Computed values

According to hybrid DFT (HSE06), O vacancy decorated with 2 F atoms near the amorphous SiO2/amorphous InGaZnO4 interface (3.1 Å into the amorphous InGaZnO4 from interface 2) (remark: one site in one model; not checked against measurements) has an energy required to remove 2 F as free atoms, with the charge staying at 0 of 9.04 eV and a total binding energy with respect to 2 isolated F atoms (positive = stable), Fermi level at the a-InGaZnO4 conduction band edge of 9.04 eV.